Calculated properties

Q: What does PET-MAD-S 1.6 (machine-learned potential) give for the (010) surface of CdHgZn2S4 in Cm (7.9 Å film)?
A: The surface energy σ is 0.32 J m-2.

Task: estimate the DFT-LDA result for the point defect Hᵢ⁰ in LiBr in I4/mmm, tetragonal (32-atom supercell at +2% (001) epitaxial strain).
Answer: total magnetization of the cell 1 μ_B and largest local spin magnetic moment μ_spin 0.272 μ_B

Task: estimate the GGA-PBE result for the point defect Pt(Cu) in Be₄CuZn in F4̄3m, cubic (Pt doping level: 12.5%).
Answer: a-axis length 6.110 Å, average bond length at the dopant site (16 nearest neighbors) 2.572 Å and ΔV_atom/V_atom 0.667 %

Task: estimate the GGA-PBEsol result for Ge3Sn in C2/m.
Answer: a-axis length 15.46 Å, lattice parameter b 4.158 Å, c 7.206 Å, ρ 5.439 g/cm^3, mean NN distance 2.509 Å and conventional unit cell angle β 117.4 °

Q: What does r2SCAN meta-GGA give for a (100)-oriented surface of LaIrGe₃ in I4mm, tetragonal (d_slab = 4.4 Å)?
A: The mean NN distance is 2.607 Å, the separation of the film's two opposite outermost atomic planes is 2.906 Å and the smallest interatomic separation is 2.454 Å.

Task: estimate the HSE06@PBE result for a (001)-oriented surface of GeSiO₄ in P2₁, monoclinic (d_slab = 7.0 Å).
Answer: calculated band gap 4.85 eV

Q: What does GGA-PBE give for LiCuIn4 in I422?
A: The min. optical phonon freq. at Γ (imag. as negative) is 57.41 cm-1.

Task: estimate the AM05 result for a (001)-oriented surface of Ag₂CuAl₂ in Immm, orthorhombic (d_slab = 20.4 Å).
Answer: surface energy σ 1.48 J m-2

Q: What does PBE+rVV10L give for NaCl-type TlBr?
A: The calculated band gap is 2.18 eV.
When TlBr (CsCl type, Pm-3m) is measured, the band gap is 2.68 eV (indirect).

Q: What does GGA-PBEsol give for the point defect Ta(Hf) in orthorhombic SrHfO₃ in Pnma, orthorhombic (1 in every 8 substituted) (remark: doubtful)?
A: The total magnetization of the cell is 0.254 μ_B and the largest local spin magnetic moment μ_spin is 0.054 μ_B.

Q: What does r²SCAN+D3(BJ) give for a (010)-oriented surface of Ga in Cmce, orthorhombic (d_slab = 3.8 Å)?
A: The E_vac − E_F is 4.20 eV.
In experiments on Ga (Cmce), the work function is 4.28 eV (clean surface in vacuum).

Q: What does GGA-PBEsol give for a (001)-oriented surface of MnP-type MoAs (d_slab = 6.4 Å)?
A: The N(E) within ~0.2 eV of E_F is 0.994 states/eV per atom.

Q: What does RPBE give for Se substituting for O (next to 2 Nb and 1 W) in Nb2WVO8 in P2/m (1 in 16)?
A: The N(E) within ~0.4 eV of E_F is 0.491 states/eV per atom, the spin polarization ratio near the Fermi energy is 33.41 %, the total magnetization of the cell is 4.179 μ_B and the largest local spin magnetic moment μ_spin is 1.514 μ_B.

Task: estimate the GGA-PBEsol result for a (112̄0)-oriented surface of TiO in P6̄m2, hexagonal (d_slab = 4.2 Å).
Answer: mean NN distance 2.032 Å, separation of the film's two opposite outermost atomic planes 2.670 Å and smallest interatomic separation 1.997 Å

Q: What does HSE06@PBE give for Mg3ZnO4 in P3m1?
A: The calculated band gap is 3.83 eV.

Task: estimate the GGA-PBE result for the point defect Mn(Bi)⁰ (6-fold site) in MnBi₂Se₄ in P1̄, triclinic (supercell of 28 atoms) (remark: not the ground state).
Answer: total magnetization of the cell 24 μ_B and largest local spin magnetic moment μ_spin 4.602 μ_B